Simulation summary

r2SCAN meta-GGA gives Sc5Al (P4/mmm) a permittivity at 633 nm (ε1) of -1.4 and a permittivity at 633 nm (ε2) of 15.
r2SCAN meta-GGA gives Y2Zn3Al (Cm) a permittivity at 633 nm (ε1) of -4.5 and a permittivity at 633 nm (ε2) of 15.
r2SCAN meta-GGA predicts that LaPt4Sn2 (I4/mcm) has a permittivity at 633 nm (ε1) of 5.7 and a permittivity at 633 nm (ε2) of 23.
r2SCAN meta-GGA gives PrMo2Si2C (P4/mmm) a permittivity at 633 nm (ε1) of 0.88 and a permittivity at 633 nm (ε2) of 22.
r2SCAN meta-GGA predicts that Ca2Cu2Ga3 (C2/m) has a permittivity at 633 nm (ε1) of -6.5 and a permittivity at 633 nm (ε2) of 22.
r2SCAN meta-GGA predicts that LaRu (P6_3/mmc) has a permittivity at 633 nm (ε1) of 6.2 and a permittivity at 633 nm (ε2) of 22.
r2SCAN meta-GGA gives Ca3Pd20Si6 (Fm-3m) a permittivity at 633 nm (ε1) of -6.7 and a permittivity at 633 nm (ε2) of 14.
r2SCAN meta-GGA predicts that Pd8Zn2S (Immm) has a permittivity at 633 nm (ε1) of -2.7 and a permittivity at 633 nm (ε2) of 22.
r2SCAN meta-GGA predicts that YScCTe (P-6m2) has a permittivity at 633 nm (ε1) of 11 and a permittivity at 633 nm (ε2) of 11.
r2SCAN+rVV10 predicts that ordered RuTe0.5Se1.5 (Pm) has a permittivity at 633 nm (ε1) of 10 and a permittivity at 633 nm (ε2) of 18.
r2SCAN meta-GGA predicts that Ca4IrPt (C2/c) has a permittivity at 633 nm (ε1) of -2.3 and a permittivity at 633 nm (ε2) of 12.
r2SCAN+rVV10 gives Sc3CF3 (R-3) a permittivity at 633 nm (ε1) of 4.1 and a permittivity at 633 nm (ε2) of 2.3.
r2SCAN meta-GGA predicts that SrLaB12 (P4/mmm) has a permittivity at 633 nm (ε1) of 5.9 and a permittivity at 633 nm (ε2) of 0.71.
r2SCAN meta-GGA predicts that PrAu3Al7 (R-3c) has a permittivity at 633 nm (ε1) of 5.3 and a permittivity at 633 nm (ε2) of 32.
r2SCAN meta-GGA predicts that HfVP (Pnma) has a permittivity at 633 nm (ε1) of 3.0 and a permittivity at 633 nm (ε2) of 20.
r2SCAN meta-GGA predicts that WNi3Pd2 (Cmmm) has a permittivity at 633 nm (ε1) of -1.4 and a permittivity at 633 nm (ε2) of 42.
r2SCAN meta-GGA gives HfTi3CN3 (Pm-3m) a permittivity at 633 nm (ε1) of -4.0 and a permittivity at 633 nm (ε2) of 4.8.
r2SCAN meta-GGA gives Co3Al (Pm-3m) a permittivity at 633 nm (ε1) of -7.0 and a permittivity at 633 nm (ε2) of 16.
r2SCAN+rVV10 predicts that NaCl-type PuAs has a permittivity at 633 nm (ε1) of 7.7 and a permittivity at 633 nm (ε2) of 8.7.
r2SCAN meta-GGA predicts that ZrAlSb2 (Amm2) has a permittivity at 633 nm (ε1) of 12 and a permittivity at 633 nm (ε2) of 18.
r2SCAN meta-GGA gives B33 HfPt (Cmcm) a permittivity at 633 nm (ε1) of -0.69 and a permittivity at 633 nm (ε2) of 20.
r2SCAN meta-GGA gives Ba2CuZn6Al (R-3m) a permittivity at 633 nm (ε1) of -6.6 and a permittivity at 633 nm (ε2) of 21.
r2SCAN meta-GGA predicts that Mg2Au3Zn (P4/mmm) has a permittivity at 633 nm (ε1) of -31 and a permittivity at 633 nm (ε2) of 22.
r2SCAN meta-GGA predicts that La2Ir3Al9 (Cmcm) has a permittivity at 633 nm (ε1) of 18 and a permittivity at 633 nm (ε2) of 17.